[DFT (r2SCAN)] In7PAs4Sb2 (P1, triclinic), neutral P-on-As antisite (site 3 of 4), 28-atom cell, chemical potentials of the pure elements: ΔE_f = 0.10 eV
[DFT (r2SCAN)] Ba2AuIn3Al4 (P-4m2, tetragonal), neutral Ba vacancy, periodic cell with 30 atoms: DOS within ~0.4 eV of E_F = 0.387 states/eV per atom
[hybrid DFT (HSE06)] Fe3Pt (R-3m), (0001) surface, 4.3 Å film: calculated band gap = 0.00 eV
[hybrid DFT (HSE06)] FrScSe2 (P63/mmc), (11-20) surface, 4.0 Å film: E_surf = 0.15 J m-2
[DFT (r2SCAN)] YInSn (P3m1), (11-20) surface, 4.6 Å film: vacuum work function = 4.33 eV
[hybrid DFT (HSE06)] Cu2ZnSiS4 (Pmn21), Sn substituting for Zn, 1 in 4: substitution energy E_sub = 1.98 eV
[hybrid DFT (HSE06)] Li4SeO5 (C2/c), (001) surface, 11.6 Å film: E_surf = 0.61 J m-2
[DFT (r2SCAN)] Na3SbO4 (sodium orthoantimonate) (P4_122, tetragonal): electron band mass = 0.40 m₀
[MS2] Cd2HgSSeTe (C2, monoclinic) (remark: doubtful: the gap is so narrow that the bands may be inverted): electron band mass = 0.04 m₀
[DFT (PBEsol)] UReB4 (Cmmm, orthorhombic), (010) facet, 4.6 Å thin film: DOS within ~0.2 eV of E_F = 0.770 states/eV per atom
[HISS] Ca2AgIn (Fm-3m, cubic), (110) facet, 5.3 Å thin film: calculated band gap = 0.00 eV
[GAM] FePd5Cu6 (Immm), (001) surface, 11.5 Å film: DOS within ~0.2 eV of E_F = 0.596 states/eV per atom, spin polarization near E_F = -50.69 %, maximum spin magnetic moment on a single atom = 3.286 Bohr magnetons